Formula	Symmetry	Functional	Remark	Energy of mixing ΔE_mix (reference states: Sc2WN4 and Sc2MoN4, both in space group Fddd) [meV/atom]
Sc4MoWN8	#22	HISS	doubtful: it includes the strain energy of another functional's geometry	0.187